NaBiSe2 (R-3m)
functional: r2SCAN+rVV10
volumetric mass density: 6.13 g cm⁻³
energy above the lowest-energy combination of other phases: -77 meV per atom
cohesive energy of the solid: 3.13 eV/atom
experimental value: NaBiSe2 (NaCl type, disordered cations, Fm-3m): density 6.4 g/cm³ (powder, pycnometer)

GeS2 (I212121)
functional: r2SCAN+rVV10
volumetric mass density: 3.36 g cm⁻³
energy above the lowest-energy combination of other phases: 26 meV per atom
cohesive energy of the solid: 3.78 eV/atom
experimental value: GeS2 (phase not stated): density 3.01 g/cm³, cohesive energy 3.63 eV per atom (heats of formation)

VMn4N5 (I4/m)
functional: r²SCAN
volumetric mass density: 6.16 g cm⁻³
energy above the lowest-energy combination of other phases: 43 meV per atom
cohesive energy of the solid: 4.85 eV/atom
DOS(EF): 0.34 per eV per atom

ordered LaW0.5Mo0.5O3 (P21/c)
functional: r2SCAN+U
volumetric mass density: 8.05 g cm⁻³
energy above the lowest-energy combination of other phases: 87 meV per atom

MgIn2S4 (Pnma)
functional: r2SCAN+rVV10
volumetric mass density: 4.09 g cm⁻³
energy above the lowest-energy combination of other phases: 28 meV per atom
cohesive energy of the solid: 3.79 eV/atom
experimental value: MgIn2S4 (spinel, Fd-3m): density 4.132 g/cm³ (X-ray density)

HfTl2O3 (P21/m)
functional: r²SCAN
volumetric mass density: 8.41 g cm⁻³
energy above the lowest-energy combination of other phases: 63 meV per atom
cohesive energy of the solid: 5.35 eV/atom

Al2MgTe4 (I-42m)
functional: r2SCAN+rVV10
volumetric mass density: 4.37 g cm⁻³
energy above the lowest-energy combination of other phases: 17 meV per atom
cohesive energy of the solid: 3.43 eV/atom

In2Se3 (R3m)
functional: r2SCAN+rVV10
volumetric mass density: 5.67 g cm⁻³
energy above the lowest-energy combination of other phases: -27 meV per atom
cohesive energy of the solid: 3.34 eV/atom
experimental value: In2Se3 (phase not stated): density 5.7 g/cm³, cohesive energy 3.05 eV per atom (heats of formation)

AlWGe (P3212)
functional: r²SCAN
volumetric mass density: 10.53 g cm⁻³
energy above the lowest-energy combination of other phases: 20 meV per atom
cohesive energy of the solid: 5.22 eV/atom
DOS(EF): 0.58 per eV per atom

Dy15Mg2I15Cl32 (P1)
functional: optB86b-vdW
volumetric mass density: 4.28 g cm⁻³
energy above the lowest-energy combination of other phases: 65 meV per atom

SnMgO3 (P-31c)
functional: r²SCAN
volumetric mass density: 5.55 g cm⁻³
energy above the lowest-energy combination of other phases: 103 meV per atom
cohesive energy of the solid: 4.91 eV/atom

Hf5Sc5C2N8 (R-3m)
functional: r²SCAN
volumetric mass density: 8.92 g cm⁻³
energy above the lowest-energy combination of other phases: 14 meV per atom
cohesive energy of the solid: 7.21 eV/atom
DOS(EF): 0.16 per eV per atom